Task: estimate the r2SCAN with HSE06's shift result for amorphous Sb40Ge29Te31 (remark: a learned potential made the glass).
Answer: refractive index at 1550 nm 5.551

Task: estimate the DFT-r2SCAN result for amorphous Fe65Nb20B15 (remark: a learned potential made the glass).
Answer: density 7.73 g/cm³